DFT results

crystal  system  functional  remark  segregation energy from a substitutional site in bulk Mo (negative if bound) [eV]
Ge solute at the Σ17 (530)[001] symmetrical tilt GB in bcc Mo  on a Mo site at a distance of 1.9 Å from the grain boundary plane, 1 solute atom per 0.87 nm² of boundary  r2SCAN  this method missed its lab check  -0.33